Computed values

When the Mo(PF2)2(PF3)3* fragmentation step giving Mo(PF2)(PF3)3* + PF2* on an Mo(110) slab is calculated with harmonic transition-state theory on RPBE//rev-vdW-DF2 (remark: a bond is so stretched that an adsorbate may be little more than its pieces; the path may not begin at the reactant's pose), the log10(kf/s⁻¹) at 200 °C is 9.0, the log10(kf/s⁻¹) at 300 °C is 9.8 and the log10(kf/s⁻¹) at 400 °C is 10.3.
We ran harmonic transition-state theory on optB88-vdW//rev-vdW-DF2 on the reaction Rh(acac)(CO)2* → Rh(acac)(CO)* + CO* on Rh(111) precovered with 23.5 B per nm² (1.57 nm² cell, acac: acetylacetonate) (remark: the same calculation in rev-vdW-DF2 missed its lab check on clean surfaces' barriers; the surface itself rearranges; the layer has a lower arrangement that the search missed; the search may have missed a lower arrangement of the layer; only an estimate, as no saddle converged; may be too fast, as any rise to the separated fragments isn't counted) and found that its log10(kf/s⁻¹) at 200 °C is 4.2, its log10(kf/s⁻¹) at 300 °C is 5.9 and its log10(kf/s⁻¹) at 400 °C is 7.0.